rev-vdW-DF2 run on elementary step Me-amd_ads + NH3_ads → HMe-amd_ads + NH2_ads on the (10-15) facet of Ru, HMe-amd: N,N'-dimethylacetamidine, Me-amd: N,N'-dimethylacetamidinate (remark: this method missed its lab check) finished: barrier height from the separately adsorbed reactants = 0.85 eV
RPBE//rev-vdW-DF2 run on the reaction RhCl3* + Zn* → RhCl2* + ZnCl* on Rh(111) finished: barrier height from the separately adsorbed reactants = 0.11 eV